Computed values

CrRh5 (P4/mmm), +2.4% uniaxial strain along [100], other dimensions held
functional: DFT (PBEsol)
theoretical band gap: 0.0 eV

TiAgAl (P63/mmc)
functional: SG4
bulk modulus: 122 GPa

TaRhCoZn (F4̄3m, #216)
functional: PET-OMat-S (machine-learned potential)
formation energy: -0.4 eV/atom

NaCrS2 (P-3m1), on the lattice of NaRhS2
functional: r2SCAN-L
magnetic moment: 0.8 μB/atom